First-principles data

Crystal, Space group, Theory, Maximum local moment m_max [μ_B], net magnetization [T], E(lowest non-FM order) − E(FM) [meV per magnetic atom]
SrCrMoS4, Pm, r2SCAN+rVV10, 2.65, 0.00, -76